DFT results

PET-OMAD-S (machine-learned potential) predicts that SnPtO₄ in No. 10 has an atomic volume of 11.5 Å^3/atom.